DFT results

DFT (r2SCAN) gives Y- and Nb-codoped o-ZrO2 (Pca2₁), Y at 6.25% and Nb at 6.25% of the cation sublattice (zero stress, one Zr28Y2Nb2O64 SQS supercell, coherent switching, oxygen moving across the cation planes, Pbcm pathway) (remark: not checked against measurements) a switching barrier of 135.0 meV per formula unit, an energy of the reversed state relative to the start, with the dopants left in place of 0.7 meV per formula unit and a spontaneous polarization (half the charge switched along c) of 68.2 μC/cm².

DFT (r2SCAN) gives polar orthorhombic (Pca21) Hf0.5Zr0.5O2 with Ca on 6.25% of the cation sites and compensating vacancies on 3.12% of the O sites (zero stress, one Hf15Zr15Ca2O62 SQS supercell, coherent switching, oxygen moving across the cation planes, Pbcm pathway) (remark: not checked against measurements) a switching barrier of 151.2 meV per formula unit, an energy of the reversed state relative to the start, with the dopants left in place of 1.3 meV per formula unit and a spontaneous polarization (half the charge switched along c) of 65.0 μC/cm².

DFT (PBEsol) gives Pca2₁ ZrO2 with 6.25% Ge on the cation sites (film orientation (001), biaxial strain 0%, one Zr30Ge2O64 SQS, switching path: uniform, via tetragonal) (remark: not checked against measurements) a switching barrier of 23.3 meV per formula unit, an energy of the reversed state relative to the start, with the dopants left in place of 9.5 meV per formula unit and a spontaneous polarization (half the charge switched along c) of 45.0 μC/cm².

r2SCAN+rVV10 predicts that polar orthorhombic (Pca21) ZrO2 with Ti on 6.25% of the cation sites ((001) film at -3% biaxial strain, one quasi-random Zr30Ti2O64 cell, uniform polarization reversal with the polar and spacer layers swapping roles) (remark: not checked against measurements) has a switching barrier of 51.2 meV per formula unit, an energy of the reversed state relative to the start, with the dopants left in place of 0.0 meV per formula unit and a spontaneous polarization (half the charge switched along c) of 65.4 μC/cm².

HSE06 on r2SCAN+rVV10 geometries gives wz-Ga0.75Sc0.25N with a cation-site Y concentration of 12.5% (unstressed, one Ga30Sc12Y6N48 SQS, uniform polarity inversion across the flat-layer hexagonal state) (remark: not checked against measurements) a switching barrier of 194.9 meV per formula unit.

DFT (r2SCAN) gives wurtzite-structure AlN with an overall cation-site Sc fraction of 50% and the dopants placed only in every other basal plane (mechanically free, Al24Sc24N48 cell, lowest of the unconstrained pathways found for reversing the polarization of 48 formula units) (remark: not checked against measurements) a switching barrier of 80.9 meV per formula unit.

DFT (PBEsol) gives polar orthorhombic (Pca21) ZrO2 with Ge on 12.5% of the cation sites, with the dopants clustered on neighbouring sites (stress-free, Zr28Ge4O64 cell, uniform polarization reversal with the polar and spacer layers swapping roles) (remark: not checked against measurements) a switching barrier of 17.4 meV per formula unit, an energy of the reversed state relative to the start, with the dopants left in place of 5.1 meV per formula unit and a spontaneous polarization (half the charge switched along c) of 38.0 μC/cm².

HSE06 on r2SCAN+rVV10 geometries gives polar orthorhombic (Pca21) HfO2 with Zr on 50% of the cation sites, with the dopants filling adjacent cation planes in turn, normal to the polar phase's b axis (stress-free, Hf16Zr16O64 cell, uniform polarization reversal through the tetragonal structure) (remark: not checked against measurements) a switching barrier of 59.5 meV per formula unit.

DFT (LDA) gives wurtzite AlN with Y on 16.7% of the cation sites, with the dopants filling adjacent basal planes in turn (stress-free, Al40Y8N48 cell, uniform polarization reversal through the layered hexagonal structure) (remark: not checked against measurements) a switching barrier of 196.7 meV per formula unit and an energy of the reversed state relative to the start, with the dopants left in place of -0.1 meV per formula unit.

r2SCAN+rVV10 gives wurtzite GaN with Ca on 16.7% of the cation sites and Ti on 16.7% of the cation sites (stress-free, one quasi-random Ga32Ca8Ti8N48 cell, uniform polarization reversal through the layered hexagonal structure) (remark: not checked against measurements) a switching barrier of 270.3 meV per formula unit, an energy of the reversed state relative to the start, with the dopants left in place of 0.4 meV per formula unit and a spontaneous polarization (half the charge switched along c) of 120.6 μC/cm².

DFT (r2SCAN) predicts that wz-Al0.83Sc0.17N with a cation-site Ga concentration of 16.7% (zero pressure, single Al32Sc8Ga8N48 SQS realization, lowest switching path found with all atoms free to move independently, 48 f.u.) (remark: not checked against measurements) has a switching barrier of 76.8 meV per formula unit.

HSE06 on r2SCAN+rVV10 geometries gives polar orthorhombic (Pca21) ZrO2 with Y on 12.5% of the cation sites, Si on 6.25% of the cation sites and compensating vacancies on 3.12% of the O sites (stress-free, one quasi-random Zr26Y4Si2O62 cell, lowest unconstrained path found for polarization reversal in 32 formula units) (remark: not checked against measurements) a switching barrier of 84.2 meV per formula unit.

HSE06 on r2SCAN+rVV10 geometries gives polar orthorhombic (Pca21) ZrO2 with Mg on 3.12% of the cation sites and compensating vacancies on 1.56% of the O sites ((111) film, equibiaxial strain 0%, one SQS realization (Zr31MgO63), lowest unconstrained path found for polarization switching in 32 f.u.) (remark: not checked against measurements; its saddle is one of uniform reversal) a switching barrier of 29.3 meV per formula unit.

DFT (PBEsol) predicts that polar orthorhombic (Pca21) ZrO2 with Sc on 12.5% of the cation sites and F on 6.25% of the anion sites (stress-free, one quasi-random Zr28Sc4O60F4 cell, uniform polarization reversal with the polar and spacer layers swapping roles) (remark: not checked against measurements) has a switching barrier of 75.2 meV per formula unit, an energy of the reversed state relative to the start, with the dopants left in place of 58.4 meV per formula unit and a spontaneous polarization (half the charge switched along c) of 50.3 μC/cm².

DFT (PBEsol) predicts that wz-AlN with a cation-site In concentration of 33.3% ((0001) film, equibiaxial strain -3%, one SQS realization (Al32In16N48), lowest unconstrained path found for polarization switching in 48 f.u.) (remark: not checked against measurements) has a switching barrier of 99.3 meV per formula unit.

HSE06 on r2SCAN+rVV10 geometries gives polar orthorhombic (Pca21) Hf0.5Zr0.5O2 with Al on 6.25% of the cation sites and compensating vacancies on 1.56% of the O sites ((111) film, equibiaxial strain -2%, one SQS realization (Hf15Zr15Al2O63), lowest unconstrained path found for polarization switching in 32 f.u.) (remark: not checked against measurements; the polar phase is strongly distorted) a switching barrier of 46.9 meV per formula unit.

r2SCAN+rVV10 gives w-GaN:(Be,O) with Be substituting 2.08% of cations and O substituting 2.08% of anions (zero pressure, single Ga47BeN47O SQS realization, lowest switching path found with all atoms free to move independently, 48 f.u.) (remark: not checked against measurements) a switching barrier of 119.3 meV per formula unit.

DFT (PBEsol) predicts that wurtzite AlN with Gd on 8.33% of the cation sites ((0001) film at 0% biaxial strain, one quasi-random Al44Gd4N48 cell, lowest unconstrained path found for polarization reversal in 48 formula units) (remark: not checked against measurements) has a switching barrier of 70.6 meV per formula unit.

DFT (r2SCAN) predicts that La- and Nb-codoped o-ZrO2 (Pca2₁), La at 6.25% and Nb at 6.25% of the cation sublattice (zero pressure, single Zr28La2Nb2O64 SQS realization, lowest switching path found with all atoms free to move independently, 32 f.u.) (remark: not checked against measurements; its saddle is one of uniform reversal) has a switching barrier of 17.2 meV per formula unit.

DFT (PBEsol) predicts that Pca2₁ Hf0.5Zr0.5O2 with 25% Ti on the cation sites (zero stress, one Hf12Zr12Ti8O64 SQS supercell, coherent switching, oxygen moving across the cation planes, Pbcm pathway) (remark: not checked against measurements) has a switching barrier of 104.7 meV per formula unit, an energy of the reversed state relative to the start, with the dopants left in place of -1.7 meV per formula unit and a spontaneous polarization (half the charge switched along c) of 70.8 μC/cm².

DFT (LDA) predicts that polar orthorhombic (Pca21) ZrO2 with Pb on 3.12% of the cation sites and compensating vacancies on 1.56% of the O sites (no applied stress, one quasirandom Zr31PbO63 supercell, single-domain homogeneous reversal by way of the T phase (P4_2/nmc)) (remark: not checked against measurements) has a switching barrier of 42.1 meV per formula unit, an energy of the reversed state relative to the start, with the dopants left in place of 36.0 meV per formula unit and a spontaneous polarization (half the charge switched along c) of 50.3 μC/cm².

HSE06 on r2SCAN+rVV10 geometries gives Ca/Nb co-substituted wurtzite GaN with cation-site fractions of 4.17% Ca and 2.08% Nb (unstressed, one Ga45Ca2NbN48 SQS, uniform polarity inversion across the flat-layer hexagonal state) (remark: not checked against measurements) a switching barrier of 427.4 meV per formula unit.

r2SCAN+rVV10 predicts that polar orthorhombic (Pca21) Hf0.5Zr0.5O2 with Ti on 6.25% of the cation sites ((111) film at -1% biaxial strain, one quasi-random Hf15Zr15Ti2O64 cell, uniform polarization reversal through the tetragonal structure) (remark: not checked against measurements) has a switching barrier of 57.0 meV per formula unit, an energy of the reversed state relative to the start, with the dopants left in place of 1.1 meV per formula unit, a spontaneous polarization (half the charge switched along c) of 56.1 μC/cm² and a spontaneous polarization (normal to the film) of 33.1 μC/cm².

r2SCAN+rVV10 gives Al- and Nb-codoped o-HfO2 (Pca2₁), Al at 6.25% and Nb at 6.25% of the cation sublattice (zero pressure, single Hf28Al2Nb2O64 SQS realization, lowest switching path found with all atoms free to move independently, 32 f.u.) (remark: not checked against measurements) a switching barrier of 37.5 meV per formula unit.